Computed values

Compound & Symmetry & Functional & Bulk modulus B [GPa] \\
\hline
N₄OSTi₄ & Cm, no. 8 & DFT (PBE) & 68 \\
Bi₈O₈SeTe₃ & C2/m, no. 12 & DFT (PBEsol) & 82 \\
GaIn₃Se₈Tl₄ & P-42m, no. 111 & PET-OMAD-S (machine-learned potential) & 28 \\
AlAsBa₂ & Amm2, no. 38 & SevenNet-l3i5 (machine-learned potential) & 23 \\